Computed values

amorphous phase of InGaZnO₄ (270 K/ps quench), O atom (bonded to 3 In and 1 Zn at 2.05 to 2.45 Å), defect-free quenched configuration #6 | r2SCAN with semicore states (remark: such values missed their lab check; a learned potential made the glass) | oxygen-17 quadrupolar coupling C_Q 2.36 MHz
amorphous multicomponent oxide with In, Ga and Zn cations in a mole ratio of 3:1:2, O atom (bonded to 2 In and 1 Ga; to 3 In and 1 Ga without the defect; 2.53 Å from the defect) at an O vacancy (charge +2; the missing O was bonded to 3 In and 1 Ga; nearest metals Ga at 2.2 Å, In at 2.3 Å, In at 2.4 Å, In at 2.5 Å and Zn at 3.2 Å) | r2SCAN (remark: such values missed their lab check; a learned potential made the glass) | oxygen-17 quadrupolar coupling C_Q 4.79 MHz | asymmetry parameter η of the electric field gradient tensor 0.21
amorphous multicomponent oxide with In, Ga and Zn cations in a mole ratio of 2:1:2, O atom (bonded to 2 In and 2 Zn at 1.93 to 2.22 Å), defect-free quenched configuration #3 | r2SCAN with semicore states (remark: such values missed their lab check; a learned potential made the glass) | oxygen-17 quadrupolar coupling C_Q -1.45 MHz
amorphous In-Ga-Zn oxide (In:Ga:Zn = 1:3:2), O atom (bonded to 1 Ga and 3 Zn at 1.88 to 2.10 Å), defect-free, quenched sample 5 | r2SCAN (remark: such values missed their lab check; a learned potential made the glass) | oxygen-17 quadrupolar coupling C_Q 2.79 MHz | asymmetry parameter η of the electric field gradient tensor 0.29
amorphous multicomponent oxide with In, Ga and Zn cations in a mole ratio of 1:1:2, O atom (bonded to 1 Ga and 2 Zn; 3.55 Å from the defect) at an O vacancy holding one H (charge -1; as H on metal; the missing O was bonded to 1 In and 2 Zn; nearest metals Zn at 1.6 Å, Zn at 1.9 Å, In at 2.0 Å, Zn at 3.0 Å and Zn at 3.1 Å) | r2SCAN (remark: such values missed their lab check; a learned potential made the glass; it may ionize in a larger cell; metals trap two of the electrons, and in HSE06 such forms are almost never as stable as charge +1; the sign means little, as η is near 1) | oxygen-17 quadrupolar coupling C_Q -4.19 MHz | asymmetry parameter η of the electric field gradient tensor 0.95
amorphous multicomponent oxide with In, Ga and Zn cations in a mole ratio of 2:2:1, O atom (bonded to 2 Ga and 1 Zn; 2.77 Å from the defect) at interstitial H (charge -1; as H on metal; nearest metals Ga at 1.6 Å, In at 1.9 Å, Ga at 2.7 Å, Zn at 3.1 Å and Ga at 3.2 Å) | HSE06 on r2SCAN geometries (remark: such values missed their lab check; a learned potential made the glass; usually not the lowest form at this charge) | oxygen-17 quadrupolar coupling C_Q 5.63 MHz
a-Ga-Zn-O (cation ratio Ga:Zn = 2:1), O atom (bonded to 3 Ga; 3.19 Å from the defect) at interstitial H (charge -1; as a hydroxyl; nearest metals Ga at 2.5 Å, Ga at 2.5 Å, Zn at 2.9 Å, Ga at 3.0 Å and Ga at 3.2 Å) | LAK on r2SCAN geometries (remark: such values missed their lab check; a learned potential made the glass; metals trap two of the electrons, and in HSE06 such forms are almost never as stable as charge +1; includes a lasting rearrangement of the glass) | oxygen-17 quadrupolar coupling C_Q 4.94 MHz
amorphous In-Ga oxide (In:Ga = 2:1), O atom (bonded to 2 In and 1 Ga at 1.95 to 2.25 Å), defect-free, quenched sample 2 | r2SCAN (remark: such values missed their lab check; a learned potential made the glass) | oxygen-17 quadrupolar coupling C_Q -5.67 MHz | asymmetry parameter η of the electric field gradient tensor 0.59
amorphous In-Ga-Zn oxide (In:Ga:Zn = 5:1:6), O atom (bonded to 3 In and 1 Zn; 2.70 Å from the defect) at an O vacancy holding one H (charge -1; as H on metal; the missing O was bonded to 2 In and 2 Zn; nearest metals Zn at 1.9 Å, In at 2.1 Å, In at 2.1 Å, Zn at 2.5 Å and In at 3.2 Å) | r2SCAN (remark: such values missed their lab check; a learned potential made the glass; it may ionize in a larger cell; metals trap two of the electrons, and in HSE06 such forms are almost never as stable as charge +1) | oxygen-17 quadrupolar coupling C_Q -1.82 MHz | asymmetry parameter η of the electric field gradient tensor 0.65
amorphous multicomponent oxide with In, Ga and Zn cations in a mole ratio of 1:1:4, O atom (bonded to 1 Ga and 2 Zn; 3.66 Å from the defect) at an O vacancy holding one H (charge +1; as H on metal; the missing O was bonded to 1 Ga and 2 Zn; nearest metals Zn at 1.9 Å, Ga at 1.9 Å, Zn at 2.3 Å, Zn at 3.5 Å and In at 3.6 Å) | r2SCAN (remark: such values missed their lab check; a learned potential made the glass) | oxygen-17 quadrupolar coupling C_Q 4.03 MHz | asymmetry parameter η of the electric field gradient tensor 0.37
In₂O₃ (amorphous), O atom (bonded to 4 In at 2.13 to 2.29 Å), defect-free quenched configuration #3 | HSE06 on r2SCAN geometries (remark: such values missed their lab check; a learned potential made the glass) | oxygen-17 quadrupolar coupling C_Q -2.20 MHz
amorphous multicomponent oxide with In, Ga and Zn cations in a mole ratio of 4:1:1, O atom (neighbours In at 2.08 Å (which has 5 O), In at 2.10 Å (5 O), In at 2.13 Å (6 O); 2.52 Å from the defect) at an O vacancy holding one H (charge +1; as H on metal; the missing O was bonded to 3 In and 1 Zn; nearest metals In at 2.0 Å, In at 2.2 Å, Zn at 2.3 Å, In at 2.4 Å and Zn at 3.2 Å) | r2SCAN (remark: such values missed their lab check; a learned potential made the glass) | oxygen-17 quadrupolar coupling C_Q 2.67 MHz | asymmetry parameter η of the electric field gradient tensor 0.62